zircon-type O4SiZr was studied in PBE0, where its formation energy equals -3.30 eV per atom. Experimentally, it has a formation enthalpy of -2033.4 kJ/mol, or -3.5125 eV/atom (zircon).